NbTi2C3(10-10) [#164], slab thickness = 8.0 Å
functional: PBEsol
surface energy: 4.0 J/m²

Zr6ZnBiSb [P-6]
functional: OFR2
remark: doubtful: it includes the strain energy of another functional's geometry
mixing energy relative to Zr6ZnSb2 and Zr6ZnBi2 in the P-62m structure: -0.073 meV/atom

Tl2MnSnTe4(100) [#121], slab thickness = 8.4 Å
functional: r2SCAN
remark: not the ground state
IP: 5.5 eV

BaAg2HfSe4(001) [#23], slab thickness = 12.7 Å
functional: HSE03
calculated lowest direct band-gap energy E_dir: 1.935 eV

CoPdCuSn [P3m1], Al substituting for Co, 1 in 9
functional: r2SCAN+rVV10
remark: doubtful
substitution energy: -1.4 eV

Zr2Pt3Si4 [#64]
functional: PBEsol
E_f: -1.0 eV atom⁻¹

Cu2ZnSnS4 [I-4], Se substituting for Cu (site 1 of 2), 1 in 8
functional: r2SCAN
a: 5.487 Å
length of lattice vector c: 10.80 Å
relative change in volume per atom: 2.459 %

BiSbSe3 [#8]
functional: HSE06+D3
mixing energy relative to Bi2Se3 and Sb2Se3 in the P-3m1 structure: -3.138 meV/atom

Pb5Se3Te2 [Immm], (010) surface, 6.3 Å film
functional: PBEsol
IP: 4.3 eV

Mn5Si3-type Ti5Si3, C_{Si} defect, site fraction 1/12
functional: HSE06
substitution energy: 2.1 eV

ordered InTe0.5S0.5 [#8]
functional: r2SCAN
calculated band gap Eg: 0.6 eV

Ti6Al2O [Fm-3m], neutral O vacancy, 36-atom cell
functional: r2SCAN
mean radial shift ⟨Δr⟩ of the defect's first neighbours (negative if inward): -0.036 Å
maximum atomic displacement in the host lattice: 0.036 Å